Computed values

Formula; Symmetry; Method; Remark; Mixing energy relative to SnGeSe2 and SnGeTe2 in the Pmn21 structure [meV/atom]
Ge1 Se1 Sn1 Te1; Pm; r²SCAN+rVV10; doubtful: it includes the strain energy of another functional's geometry; 14.19